DFT results

r²SCAN+rVV10 gives Ga5MoSc2 (#107) a V/N of 16.4 Å³/atom.

PET-OMat-S (machine-learned potential) gives SeTeY2 (#160) a V/N of 26.7 Å³/atom.